Q: What does LC-ωPBE-D3(BJ)/SMD//B3LYP-D4 give for the breaking of the silicon-silicon bond in SiH2(OH)-SiH(SiH3)2 (a molecular model of silicon) by HF under aqueous conditions (3 further explicit waters, etchant at 1 mol/L, associative path) (remark: this method missed its lab check; the change with temperature is unreliable)?
A: The decadic logarithm of the Eyring–Polanyi rate per bond in s⁻¹ at 80 °C with etchant at 1 mol dm⁻³ is -1.7.